Computed values

Crystal & Method & Remark & Calculated insulator gap [eV] \\
\hline
a-Hf$_{0.6}$Zr$_{0.4}$O$_2$ on top of 1L MoS$_2$ & dielectric-dependent PBE0 & a learned potential made the glass; this method failed its lab check & 5.797 \\
amorphous Mg1O0.73N0.18 on InAlAs2 & dielectric-dependent PBE0 & a learned potential made the glass; this method failed its lab check & 3.819 \\